Calculated properties

- β1-Cu3Al (Fm-3m): rSCAN (remark: doubtful: it includes the strain energy of another functional's geometry) formation energy -0.17 eV/atom; vs observed: Cu3Al (phase not stated): formation enthalpy -16.8 kcal/mol (298 K)
- W2VB4 (Immm, #71): LDA (remark: doubtful: it includes the strain energy of another functional's geometry) formation energy -0.56 eV/atom
- BaSrSn2Se4 (P2/m, #10): PBEsol formation energy -1.20 eV/atom
- BaSrLa2Se6 (Cm, #8): PBEsol formation energy -1.71 eV/atom
- TiSi3Ge4 (Pm, #6): r2SCAN formation energy 0.16 eV/atom
- Mg2TaN3 (Cmc2_1, #36): PET-OMAD-S (machine-learned potential) formation energy -1.15 eV/atom
- Au2CS3 (P21/m): r2SCAN+D3(BJ) formation energy 0.10 eV/atom
- Mg3Zn3S4Te2 (P3m1, #156): MACE-MPA-0 (machine-learned potential) formation energy -0.84 eV/atom
- Ti3VCN (Imm2): PBEsol formation energy -0.98 eV/atom
- BaLa2HfO6 (R3, #146): r2SCAN formation energy -3.54 eV/atom
- Sr2Cu3Sn (R-3m): vdW-DF2 formation energy -0.21 eV/atom
- Ba4SbP (P4/mmm, #123): HSE06 formation energy -0.97 eV/atom